DFT results

Crystal & Case & Theory & Remark & 0 K thermochemical threshold energy [eV] \\
\hline
gas-phase EI fragmentation CuHF + e⁻ → [CuH]⁺ + F + 2e⁻ & - & ωB97M-V//ωB97X-D3(BJ) & not checked against measurements & 12.72 \\
gas-phase dissociative electron attachment e⁻ + HfCl3(NHMe) → HfCl2(NHMe) + Cl⁻ & - & CCSD(T)//ωB97X-D3(BJ) & not checked against measurements & 1.75 \\
gas-phase ion-pair formation e⁻ + Ti(SiMe3)Cl3 → Ti(SiMe3)Cl2⁺ (rearranged) + Cl⁻ + e⁻ & - & ωB97M-V//ωB97X-D3(BJ) & not checked against measurements; a ground state's spin is unsure & 7.35 \\
process e⁻ + Sb(SH)3 → Sb(SH)2 + SH⁻ (dissociative attachment, gas phase) & - & B2GP-PLYP-D3(BJ)//ωB97X-D3(BJ) & not checked against measurements & 0.34 \\
the gas-phase dissociative electron attachment e⁻ + SiH3Ph → SiH3⁻ + Ph & - & PBE0-D3(BJ)//ωB97X-D3(BJ) & not checked against measurements & 2.67 \\
gas-phase dissociative electron attachment e⁻ + GaHEt2 → GaHEt⁻ + C2H5 & - & CCSD(T)//ωB97X-D3(BJ) & not checked against measurements & 1.93 \\
gas-phase dissociative electron attachment e⁻ + Si(iPr)F3 → SiF3 + iPr⁻ & - & ωB97M-V//ωB97X-D3(BJ) & not checked against measurements & 4.36 \\
reaction ZrF3(OH)(g) + e⁻ → ZrF2(OH)⁺(g) + F⁻(g) + e⁻ & - & B2GP-PLYP-D3(BJ)//ωB97X-D3(BJ) & not checked against measurements & 10.70 \\
gas-phase DEA reaction SeOF4 + e⁻ → SeF4 + O⁻ & - & r2SCAN-D4//ωB97X-D3(BJ) & not checked against measurements & 0.50 \\
gas-phase dissociative electron attachment e⁻ + C2F5CH=CH2 → C2F5⁻ + C2H3 & parent molecule: 3,3,4,4,4-pentafluoro-1-butene & PBE0-D3(BJ)//ωB97X-D3(BJ) & not checked against measurements & 2.72 \\
reaction Ge(O)H(g) + e⁻ → GeH⁺(g) + O⁻(g) + e⁻ & - & B2GP-PLYP-D3(BJ)//ωB97X-D3(BJ) & not checked against measurements & 10.82 \\
reaction BFBr2(g) + e⁻ → BBr2⁺(g) + F⁻(g) + e⁻ & - & CCSD(T)//ωB97X-D3(BJ) & not checked against measurements & 10.78 \\
gas-phase dissociative ionization e⁻ + PMe2(OtBu) → PMe(OtBu) + CH3⁺ + 2 e⁻ & - & PBE0-D3(BJ)//ωB97X-D3(BJ) & not checked against measurements & 12.94 \\
gas-phase dissociative ionization e⁻ + SnCl3(NHMe) → SnCl3 + NHMe⁺ (rearranged) + 2 e⁻ & - & r2SCAN-D4//ωB97X-D3(BJ) & not checked against measurements & 8.63 \\
electron-impact fragmentation of PbOCl2 gas into a rearranged PbOCl⁺ cation and the atomic anion Cl⁻ & - & PBE0-D3(BJ)//ωB97X-D3(BJ) & not checked against measurements & 6.48 \\
gas-phase reaction e + IrHF → IrH + F⁺ + 2e & - & PBE0-D3(BJ)//ωB97X-D3(BJ) & not checked against measurements; a ground state's spin is unsure & 21.27 \\
gas-phase DEA channel RhCl2(OH) + e⁻ → RhCl2⁻ + OH & - & r2SCAN-D4//ωB97X-D3(BJ) & not checked against measurements; a ground state's spin is unsure & -0.75 \\
gas-phase ion-pair formation e⁻ + CF3C≡CH → CF2CCH⁺ + F⁻ + e⁻ & parent molecule: 3,3,3-trifluoropropyne & r2SCAN-D4//ωB97X-D3(BJ) & not checked against measurements & 9.69 \\
electron-induced heterolytic dissociation FeI(CO) → FeI⁻ + CO⁺ in the gas phase & - & CCSD(T)//ωB97X-D3(BJ) & not checked against measurements & 13.92 \\
gas-phase negative ion formation via e⁻ + TeO2Cl → TeO2⁻ + Cl & - & r2SCAN-D4//ωB97X-D3(BJ) & not checked against measurements & -0.86 \\
gas-phase dissociative ionization e⁻ + ZnEt(NHMe) → ZnEt⁺ + NHMe + 2 e⁻ & - & PBE0-D3(BJ)//ωB97X-D3(BJ) & not checked against measurements & 10.00 \\
gas-phase dissociative ionization e⁻ + BMeBr2 → BMeBr⁺ + Br + 2 e⁻ & - & r2SCAN-D4//ωB97X-D3(BJ) & not checked against measurements & 11.02 \\
gas-phase EI fragmentation NbOBr3 + e⁻ → [NbOBr2]⁺ + Br + 2e⁻ & - & PBE0-D3(BJ)//ωB97X-D3(BJ) & not checked against measurements & 12.26 \\
the gas-phase dissociative electron attachment e⁻ + SiF3(NEt2) → SiF3 + NEt2⁻ & - & PBE0-D3(BJ)//ωB97X-D3(BJ) & not checked against measurements & 3.71 \\